DFT results

DFT (r2SCAN) run on titanium molybdenum carbide Ti₂MoC₃ in P6₃/mmc, #194 finished: ρ = 6.24 g/cm^3, decomposition energy (negative if stable) = -16 meV/atom, E_coh = 7.07 eV/atom, total density of states (TDOS) at EF = 0.03 per eV per atom
DFT (r2SCAN) run on Rb₂KBa₂W₂O₁₂As in P1̄, #2 finished: ρ = 4.49 g/cm^3, decomposition energy (negative if stable) = 41 meV/atom, E_coh = 5.42 eV/atom
DFT-PBEsol run on Hf6Ti3Ta3WAl8 in Cmm2 finished: ρ = 9.82 g/cm^3, decomposition energy (negative if stable) = 42 meV/atom, total density of states (TDOS) at EF = 0.67 per eV per atom
r2SCAN+D4 run on yttrium boride YB in R3̄m, #166 finished: ρ = 4.85 g/cm^3, decomposition energy (negative if stable) = 67 meV/atom, total density of states (TDOS) at EF = 0.83 per eV per atom
DFT (r2SCAN) run on potassium gallium tin germanide K₃Ga₃Sn₁₂Ge₈ in Pm3̄n, #223 finished: ρ = 5.03 g/cm^3, decomposition energy (negative if stable) = -4 meV/atom, E_coh = 3.27 eV/atom
DFT (r2SCAN) run on cesium tungsten oxide Cs₂WO₄ in C2/m, #12 finished: ρ = 5.21 g/cm^3, decomposition energy (negative if stable) = -138 meV/atom, E_coh = 5.33 eV/atom
DFT (r2SCAN) run on AlCo₃Ni₂Na₂O₁₂ in C2/m, #12 finished: ρ = 4.11 g/cm^3, decomposition energy (negative if stable) = 26 meV/atom, E_coh = 4.70 eV/atom, total density of states (TDOS) at EF = 0.03 per eV per atom
r2SCAN+rVV10 run on Cs2TiTe3 in Cmcm finished: ρ = 4.63 g/cm^3, decomposition energy (negative if stable) = -26 meV/atom, E_coh = 3.48 eV/atom
DFT (r2SCAN) run on HfC₂N₄ in Pbcn, #60 finished: ρ = 3.80 g/cm^3, decomposition energy (negative if stable) = 24 meV/atom, E_coh = 6.46 eV/atom
DFT (r2SCAN) run on intermetallic MgAl₂ in Fd3̄m, #227 finished: ρ = 2.36 g/cm^3, decomposition energy (negative if stable) = 1 meV/atom, E_coh = 2.97 eV/atom, total density of states (TDOS) at EF = 0.33 per eV per atom
DFT (r2SCAN) run on Ni₆SiO₈ in Fm3̄m, #225 finished: ρ = 6.01 g/cm^3, E_coh = 5.21 eV/atom
DFT (r2SCAN) run on Cu12OTe8 in F-43m finished: ρ = 6.53 g/cm^3, decomposition energy (negative if stable) = 166 meV/atom, E_coh = 3.21 eV/atom, total density of states (TDOS) at EF = 0.61 per eV per atom